RPBE//rev-vdW-DF2 predicts that the reaction NbCl5(g) + 11/2 Si2Cl6(g) + H2(g) → NbSi2(s) + 9 SiCl4(g) + 2 HCl(g) (remark: this method missed its lab check, putting depositions too far uphill) has a ΔE<sub>elec</sub> of reaction of -0.99 eV, a ΔG<sub>rxn</sub> (200 °C, each gas at 1 bar) of -2.90 eV, a ΔG<sub>rxn</sub> (300 °C, each gas at 1 bar) of -3.25 eV and a ΔG<sub>rxn</sub> (400 °C, each gas at 1 bar) of -3.58 eV.
RPBE//rev-vdW-DF2 gives the reaction 2 Al(CH3)3(g) + 5 MoO2I2(g) → Mo(s) + 4 MoOI2(g) + 2 AlI(g) + 6 CO(g) + 9 H2(g) (remark: this method missed its lab check, putting depositions too far uphill) a ΔE<sub>elec</sub> of reaction of 18.74 eV, a ΔG<sub>rxn</sub> (200 °C, each gas at 1 bar) of 7.87 eV, a ΔG<sub>rxn</sub> (300 °C, each gas at 1 bar) of 6.00 eV and a ΔG<sub>rxn</sub> (400 °C, each gas at 1 bar) of 4.11 eV.